Calculated properties

According to r2SCAN+rVV10, Tl2HgSe4 (Pmn21) has a formation energy of -0.24 eV per atom.